Simulation summary

Within r2SCAN, dissolved Ru in Ta₄N₃ (space group I4/mmm, no. 139) (ordered alloy, μ at each rich limit fixed by the pure element or where vacancies form spontaneously, secondary phases not included) (remark: this method missed its lab check) is found to have a Ta-rich equilibrium activation enthalpy of diffusion via V_Ta, with its most stable site as the zero of energy of 3.86 eV and an equilibrium Ea for Ta-vacancy-assisted diffusion from the ground-state site, N-rich of 3.58 eV.

Within r2SCAN, an O atom (bonded to 3 In and 1 Ga; 2.52 Å from the defect) at an O vacancy (charge +2; the missing O was bonded to 3 In and 1 Zn; nearest metals In at 2.2 Å, In at 2.2 Å, In at 2.4 Å, Zn at 2.9 Å and In at 3.6 Å) in amorphous InGaZnO_x (In/Ga/Zn molar ratio 2/1/1) (remark: not checked against measurements; a learned potential made the glass; includes a lasting rearrangement of the glass; without the cell's charged background, about 0.2 eV higher per unit of positive charge; with the core hole its sign may differ) is found to have an O 1s binding energy shift without final-state effects, relative to the O average in the defect-free film of 0.54 eV and an initial-state chemical shift of the O 1s XPS binding energy from the same atom's defect-free value of 0.19 eV.